{"compound": "HgP2", "space_group": "P63/mmc", "method": "r²SCAN+rVV10 shifted to the HSE06 gap", "calculated absorption threshold measured from the band-gap energy [eV]": 0.24, "ideal solar cell efficiency for a 0.5 μm thick absorber with direct absorption only [%]": 6.9}